## HfZrIr2W2 (Imm2, no. 44)
optB88-vdW results
remark: doubtful: the cell and its end members may not have kept one structure
energy of mixing from HfZrW4 and HfZrIr4 in the F-43m structure: -69.27 meV/atom